With DFT-r2SCAN, we obtain for Br replacing O in tetragonal PbTiO3 (space group P4mm, no. 99) (on the 1b site with 1 Ti neighbours at a mean 1.76 Å) a closest bromine–titanium distance, charge state 0 of 2.48 Å and a distance of the Br atom from the lattice site, charge 0 of 0.01 Å.